HfZr4Ag [P4/mmm] | r²SCAN | unscreened Drude ħω_p 3.81 eV | lowest bare plasma energy over all polarisations 2.80 eV | energy of the lowest plasmon mode 15.90 eV | localized surface plasmon resonance quality factor −ε_1/ε_2 at 633 nm 0.32 | opaque-surface solar absorptance α_sol 37 % | visible light transmittance of a 10 nm film 23 %